First-principles data

Within r2SCAN, BiMn₇Pt₂₄ (#221) is found to have a V/N of 15.3 Å3/atom.

Within r2SCAN+rVV10, Tl2Zr4Te5 (R3m) (no spin) is found to have a crystal density of 8.03 g cm⁻³, a cohesive energy Ec of 4.59 eV per atom and a Fermi-level density of states of 0.423 per eV per atom.

Within r2SCAN, the Al₃Cu₂(10-10) surface (#164) is found to have an E_vac − EF of 4.51 eV.

Within RPBE, the Bi₂NiPd₄Te₄(0001) surface (#156) is found to have an O adsorption energy (RPBE) of 1.66 eV, a ΔE_OH* (RPBE) of 1.02 eV and a RPBE adsorption energy of O relative to that of OH of 0.64 eV.

Within r2SCAN, the (331) surface of Heusler TiMnCo2 (Fm-3m) is found to have an E_surf of 2.67 J/m^2.

A neutral Se-site vacancy in Sc₃Se₆Y (#146) was studied in r2SCAN+rVV10, where its net moment change per monovacancy (ΔM_vac) equals 0.00 μB.

Within r2SCAN, Hf2GaAl (P21/c) is found to have a V/N of 18.8 Å3/atom.

the CaF₆Sn(01-12) surface (#148) (against: CdTe) was studied in HSE06, as a correction to r2SCAN, where its HSE06 depth of the valence band maximum below the vacuum level equals 11.83 eV and its depth of the HSE06 conduction band minimum below the vacuum level equals 3.69 eV.